Calculated properties

Bi1 Cu1 Ge2 O6 (C2/c, #15) was studied in DFT-r2SCAN, where its mean Bader basin volume (Bi) equals 18.3 Å³, its mean Bader basin volume (Cu) equals 15.1 Å³, its mean Bader basin volume (Ge) equals 8.0 Å³ and its mean Bader basin volume (O) equals 14.8 Å³.